Calculated properties

* amorphous In-Ga-Zn oxide (In:Ga:Zn = 10:1:1), O atom (of those within 4 Å) whose 1s level changes most at an O vacancy holding one H (charge -1; with two electrons trapped on metals): HSE06 on r2SCAN geometries (remark: such values missed their lab check; a learned potential made the glass; most sites may ionize in a larger cell; some sites include a lasting rearrangement of the glass; most sites are probably less stable than at charge +1) site-averaged magnitude of C_Q for ¹⁷O (9 sites) 4.01 MHz, ¹⁷O C_Q magnitude (min of 9 sites) 0.73 MHz, max abs(C_Q) of ¹⁷O over 9 sites 6.49 MHz, 1σ spread in the magnitude of C_Q(¹⁷O) across 9 sites 1.77 MHz
* amorphous gallium-zinc oxide (1:5 Ga:Zn), O atom (bonded to 3 Zn; 2.98 Å from the defect) at an O vacancy (charge +2; the missing O was bonded to 4 Zn; nearest metals Zn at 2.1 Å, Zn at 2.3 Å, Zn at 2.3 Å, Zn at 2.4 Å and Zn at 2.9 Å): DFT-r2SCAN (remark: not checked against measurements; a learned potential made the glass; without the cell's charged background, about 0.2 eV higher per unit of positive charge; with the core hole its sign may differ) ΔE_B(O 1s, initial state) with respect to the pristine-film O average -0.13 eV, initial-state contribution to the O 1s binding energy shift, referenced to the same atom with no defect present 0.08 eV
* aqueous cleavage of the Ge-O bond of Ge(GeH3)3-OH (a cluster model of germanium) by HF with H3O⁺, extra explicit H2O: 3, etchant: 1 mol/L, preassociated, mechanism: associative: LC-ωPBE-D3(BJ)/SMD//B3LYP-D4 (remark: this method missed its lab check) Gibbs free energy barrier at 25 °C (largest rise from the reactants or any preceding minimum) 15.5 kJ/mol, log₁₀(k_TST/s⁻¹) per bond (25 °C, [preassociated etchant] = 1 M) 10.1
* gas-phase dissociative electron attachment e⁻ + GaH3(NCMe) → GaH2(NCMe)⁻ (as loosely held pieces) + H, NCMe: acetonitrile: PBE0-D3(BJ)//ωB97X-D3(BJ) (remark: not checked against measurements) thermodynamic threshold energy at 0 K 2.23 eV
* the reaction Rh(acac)(cod)* → Rh(cyclo[CH2CH2CHCHCH2CHCHCH])(acac)* + H* on Rh(111) precovered with 10.2 H per nm², 1.57 nm² cell, acac: acetylacetonate, cod: 1,5-cyclooctadiene: harmonic transition-state theory on r2SCAN+rVV10//rev-vdW-DF2 (remark: the same calculation in rev-vdW-DF2 missed its lab check on clean surfaces' barriers; the slab's lower magnetic state isn't used; may be too fast, as any rise to the separated fragments isn't counted) log₁₀ of the forward rate constant k_f (s⁻¹) at 200 °C 5.0, log₁₀ of the forward rate constant k_f (s⁻¹) at 300 °C 6.4, log₁₀ of the forward rate constant k_f (s⁻¹) at 400 °C 7.3
* the gas-phase dissociative electron attachment e⁻ + PdCpF → PdF + Cp⁻: r2SCAN-D4//ωB97X-D3(BJ) (remark: not checked against measurements; a ground state's spin is unsure) thermodynamic threshold energy at 0 K 0.93 eV
* hydrogenated amorphous SiCN with 39 atomic percent hydrogen (simulated as Si36N22C28H54), reaction Si-H + H2S → Si-SH + H2 of one molecule with one Si-H bond, local environment of one 1.5 Å bond selected for an energetically low transition state: target Si linked to 2 H, 1 N and 1 C, outgoing H to 1 Si: r2SCAN+rVV10 (remark: this method missed its lab check on reaction energies; the glass is a bond-switching model) overall reaction energy from the separated molecule and glass to the reacted glass and gaseous by-product (negative if exothermic) -0.60 eV
* gas-phase DI process e⁻ + FeI2(CO) → 2e⁻ + FeI2⁺ + CO: CCSD(T)//ωB97X-D3(BJ) (remark: not checked against measurements; a ground state's spin is unsure) thermodynamic threshold energy at 0 K 9.72 eV
* amorphous Si3N4 with 4.3 NH2 and 4.3 NH per 100 Å² of surface, reaction N-H* + HfCl4 → N-HfCl3* + HCl at a full inhibitor layer of hexafluoroacetylacetone (enol) (bound by Hhfac + NH2* → C5HO2F6* + NH3; 1.7 per nm²), less one molecule per cell,, cell footprint 1.16 nm²: HSE06-D3(BJ)//r2SCAN+rVV10 (remark: not checked against measurements; its edge-sharing tetrahedra may be unusually reactive; one patch of a glass that a learned potential made; the slab has a lower form) energy of the separated products relative to the separated reactants -0.47 eV
* a-InGaZnO (In:Ga:Zn = 1:1:2), O atom (bonded to 1 Ga and 2 Zn at 1.83 to 1.92 Å), pristine structure from quench run 6: r2SCAN with semicore states (remark: such values missed their lab check; a learned potential made the glass) oxygen-17 quadrupolar coupling C_Q 4.81 MHz
* isolated neutral V–I atom pair, CM-frame energies, classical scattering off the repulsive wall of the lowest electronic state found: scalar-relativistic ωB97M-V (remark: not checked against measurements) elastic momentum-transfer cross section Q_m at 100 eV 4.77 Å², elastic momentum-transfer cross section Q_m at 300 eV 2.91 Å², elastic momentum-transfer cross section Q_m at 1000 eV 1.49 Å², elastic momentum-transfer cross section Q_m at 3000 eV 0.768 Å²
* amorphous HfO2 with 6.7 OH per nm², (cyclopentadienyl)tris(dimethylamido)hafnium adsorbed on a full inhibitor layer of pivalic acid (bound by tBuCOOH + OH* → C5H9O2* + H2O; 3.3 per nm²), less one molecule per cell,, 1.19 nm² cell: ωB97M-V//r2SCAN+rVV10 (remark: not checked against measurements; one patch of a glass that a learned potential made) adsorption energy for molecular (undissociated) adsorption, negative if favourable -1.26 eV
* the gas-phase dissociative electron attachment e⁻ + SiMe2(SH) → SiMe2 + SH⁻: PBE0-D3(BJ)//ωB97X-D3(BJ) (remark: not checked against measurements) thermodynamic threshold energy at 0 K 0.87 eV
* alpha-quartz SiO2 [P3_221], osmium dopant on a silicon site, lowest-energy structure taken separately for each charge: DFT-HSE06 (remark: the spin is unsure; not checked against measurements) relaxation volume of the defect with charge 0 8.7 Å^3, dE_f/dε for biaxial strain in the (001) plane, tension positive, q = 0 -3 meV/%, rate of change of the formation energy with uniaxial-stress tensile strain along [100], q = 0, lowest value over orientations -17 meV/%, rate of change of the formation energy with uniaxial-stress tensile strain along [100], q = 0, highest value over orientations 28 meV/%
* Ru(CH3C(CH2)CHC(CH2)CH2)* → Ru* + CH3C(CH2)CHC(CH2)CH2* on Ru(10-15): RPBE//rev-vdW-DF2 (remark: this method puts whole depositions too far uphill) ΔE of reaction with adsorbates at infinite separation -0.04 eV
* decomposition of surface-bound Al(CH3O)Cl2 to surface-bound AlCl2 and CH3O on aluminum-terminated Al3Ta(110): harmonic transition-state theory on r2SCAN+rVV10//rev-vdW-DF2 (remark: the same calculation in rev-vdW-DF2 missed its lab check on barriers) log₁₀ of the forward rate constant k_f (s⁻¹) at 200 °C 1.8, log₁₀ of the forward rate constant k_f (s⁻¹) at 300 °C 3.7, log₁₀ of the forward rate constant k_f (s⁻¹) at 400 °C 5.1, 300 °C reverse rate constant per site at unit coverages, log10(k/s⁻¹) 11.0, log10 of the probability of reaction per surface impingement from the gas at 300 °C 0.0
* zinc-blende SiC, interstitial nitrogen: r2SCAN with HSE06 band edges (remark: a lower state may be missing) most positive stable charge state 2 e, lowest stable defect charge state 0.00 e
* am-In2O3, In atom (bonded to 5 O; to 6 O without the defect; 2.48 Å from the defect) at an O vacancy (charge 0; the missing O was bonded to 4 In; nearest metals In at 1.6 Å, In at 1.8 Å, In at 2.4 Å, In at 2.5 Å and In at 3.7 Å): DFT-r2SCAN (remark: not checked against measurements; a learned potential made the glass; with the core hole its sign may differ) ΔE_B(In 1s, initial state) with respect to the pristine-film In average 0.49 eV, initial-state contribution to the In 1s binding energy shift, referenced to the same atom with no defect present 0.22 eV
* rutile TiO2 with 5 Sn for Ti in 8 formula units, one quasi-random cell, stress-free, space group Imm2, the ideal rutile cell's axes a ≤ b: PBEsol on r2SCAN+rVV10 geometries (remark: not checked against measurements) mean Sn Born charge Z* parallel to a 4.38 e, avg. Sn Born effective charge (BEC, bb component) 4.38 e, average Born effective charge of Sn along the c axis 4.85 e, mean Ti Born charge Z* parallel to a 5.52 e, avg. Ti Born effective charge (BEC, bb component) 5.52 e, average Born effective charge of Ti along the c axis 6.77 e
* the gas-phase ion-pair formation e⁻ + Si(NMe2)3(OiPr) → Si(NMe2)2(OiPr)⁺ + NMe2⁻ + e⁻: PBE0-D3(BJ)//ωB97X-D3(BJ) (remark: not checked against measurements) thermodynamic threshold energy at 0 K 8.91 eV
* Hf0.5Zr0.5O2 in the polar orthorhombic Pca2_1 structure with Gd replacing 3.12% and Sc replacing 3.12% of the cations, charge-balanced by vacancies on 1.56% of the O sites, fully relaxed, one Hf15Zr15GdScO63 special quasirandom structure (SQS), single-domain, x_1 along the long axis and x_3 along P, with P referenced to fluorite: r2SCAN+rVV10 clamped-ion piezoelectric stress constant e33 0.59 C m⁻², ion-relaxation contribution to e33 -2.06 C m⁻², C33 at fixed internal atomic coordinates 432 GPa
* O-site vacancy in amorphous quaternary In–Ga–Zn–O, In:Ga:Zn = 1:2:1, mean across sites: HSE06 (relaxed in HSE06) + transition-state theory with r2SCAN prefactors (remark: a learned potential made the glass; not checked against measurements; in r2SCAN it would probably ionise first at most sites; a larger cell would probably lower r2SCAN's barrier at some sites) log10(k/s⁻¹) for the lowest-barrier vacancy jump at 100 °C, q = 0 -9.9, log10(k/s⁻¹) for the lowest-barrier vacancy jump at 250 °C, q = 0 -3.1, log10(k/s⁻¹) for the lowest-barrier vacancy jump at 400 °C, q = 0 0.7
* polar orthorhombic (Pca21) ZrO2 with Sc on 6.25% of the cation sites and Ta on 6.25% of the cation sites, stress-free, one quasi-random Zr28Sc2Ta2O64 cell, single domain, axis 1 the long one and 3 along the polarization as counted from fluorite: DFT (LDA) (remark: not checked against measurements) piezoelectric charge constant d33 -3.3 pm/V, piezoelectric charge constant d31 -1.1 pm/V, piezoelectric charge constant d32 -2.7 pm/V, piezoelectric charge constant d15 -2.2 pm/V, piezoelectric charge constant d24 9.0 pm/V, d33,f (clamped film, along c) -4.65 pm/V
* clean W(110), reaction [C2H5S]* + Mo(CO)6 → [C2H5S]Mo(CO)5* + CO at a full inhibitor layer of ethanethiol (bound by EtSH → C2H5S* + ½ H2; 6.1 per nm²), less one molecule per cell,, 1.48 nm² slab cell, gas phase at 10 Pa: transition-state theory on optB88-vdW//r2SCAN+rVV10 (remark: not checked against measurements; an unconfirmed saddle; other bonds change too; with estimated vibrations) common logarithm of the forward reaction rate coefficient (per second, from the adsorbed state) at 250 °C 4.4